{"compound": "amorphous TiO2 (4.1 OH per nm²) after chemisorption of Mo(PhEt)2 as O-Mo(PhEt)(PhEt·H)* at O-H* sites, with no ligand released", "system": "reaction Mo(PhEt)(PhEt·H)* + H2 → MoH(PhEt)(PhEt·H)* + H* (with that H on an atom that held the fragment), 1.46 nm² periodic slab model", "method": "HSE06-D3(BJ)//r2SCAN+rVV10", "remark": "not checked against measurements; a lower path may exist; one patch of a glass that a learned potential made; the precursor's own reaction is doubtful", "activation barrier (from the adsorbed state) [eV]": 1.29, "transition-state energy (relative to the separated reactants) [eV]": 1.17}